Calculated properties

formula  symmetry  theory  lowest Γ-point phonon frequency excluding acoustic modes (imaginary reported as negative) [cm^-1]
CoCu5  P4/mmm, No. 123  MACE-MPA-0 (machine-learned potential)  84.20
Hf2ZrRuN4  P-6m2  GGA-PBEsol  -320.3